- CaHfSiO5 in P-1: PBE density 5.20 g/cm³, energy above competing phases 7 meV/atom, cohesive energy 6.74 eV/atom
- Gd3O2NH2 in No. 160: PBE density 7.92 g/cm³, energy above competing phases 27 meV/atom, cohesive energy 5.42 eV/atom
- SrRaAt4 in No. 11: r2SCAN+rVV10 density 6.40 g/cm³, energy above competing phases 37 meV/atom
- Mn4YB in No. 191: r²SCAN density 6.05 g/cm³, cohesive energy 4.03 eV/atom, states at Fermi level 0.826 per eV per atom
- Al2BeNi4Si3 in No. 156: PBEsol density 5.24 g/cm³, states at Fermi level 0.22 per eV per atom
- Ba4Fe4O11 in C2/m: r²SCAN density 5.93 g/cm³, cohesive energy 5.30 eV/atom
- cubic perovskite FeSrO3: r2SCANh density 5.68 g/cm³ [measured: density = 5.488 g/cm³ (perovskite, from unit-cell volume)]
- AlB2-type TaB2: r²SCAN density 12.30 g/cm³, cohesive energy 7.46 eV/atom, states at Fermi level 0.31 per eV per atom [measured: density = 12.6 g/cm³ (AlB2 type, X-ray density), cohesive energy = 7.269 eV per atom (derived from the formation enthalpy)]
- ilmenite-type PbCaO3 in No. 148: PBE density 6.55 g/cm³, energy above competing phases -19 meV/atom, cohesive energy 4.60 eV/atom
- ThAsN in No. 139, spin-unpolarized: r2SCAN+rVV10 density 8.51 g/cm³, cohesive energy 6.27 eV/atom, states at Fermi level 0.241 per eV per atom
- CaCoTc2O6 in R3: r2SCAN+U density 5.55 g/cm³, energy above competing phases 67 meV/atom
- AgYbAs in No. 189: r²SCAN density 9.44 g/cm³, energy above competing phases 30 meV/atom, cohesive energy 3.50 eV/atom, states at Fermi level 0.05 per eV per atom
- Eu2PO3N in No. 11: r2SCAN+rVV10 density 6.85 g/cm³, energy above competing phases 85 meV/atom, cohesive energy 5.67 eV/atom
- InTlCl2 in No. 11: r2SCAN+rVV10 density 5.60 g/cm³, energy above competing phases 28 meV/atom, cohesive energy 3.01 eV/atom
- Ag2SnSbSe4 in R-3m: r²SCAN density 6.83 g/cm³, energy above competing phases 13 meV/atom, cohesive energy 2.98 eV/atom, states at Fermi level 0.21 per eV per atom
- OH2I2Cl in No. 5, spin-unpolarized: r2SCAN+D4 density 3.56 g/cm³
- α-Ga2O3: r²SCAN density 6.46 g/cm³, energy above competing phases 18 meV/atom, cohesive energy 4.91 eV/atom [measured: density = 6.44 g/cm³ (alpha); Ga2O3 (C2/m): cohesive energy = 4.94 eV per atom (heats of formation)]
- Fe3(PO4)2·8H2O in No. 12: r2SCAN+U+rVV10 density 2.79 g/cm³, energy above competing phases -2 meV/atom [measured: density = 2.68 g/cm³]
- Ba5I2O12 in No. 166, spin-unpolarized: PBE density 5.87 g/cm³, cohesive energy 4.40 eV/atom
- CsBi2O3I in R3m: r2SCAN+rVV10 density 5.87 g/cm³, energy above competing phases 107 meV/atom, cohesive energy 3.61 eV/atom
- Al4ZnCo2Mo in No. 139: r²SCAN density 6.19 g/cm³, cohesive energy 4.26 eV/atom, states at Fermi level 0.05 per eV per atom
- CuFrF3 in No. 15: r²SCAN density 6.01 g/cm³, energy above competing phases 4 meV/atom
- InZn3KO5 in No. 160: r²SCAN density 5.55 g/cm³, energy above competing phases 13 meV/atom, cohesive energy 3.88 eV/atom
- Cr4Si2N7 in No. 164: r²SCAN density 4.84 g/cm³, energy above competing phases 73 meV/atom, cohesive energy 5.29 eV/atom, states at Fermi level 0.44 per eV per atom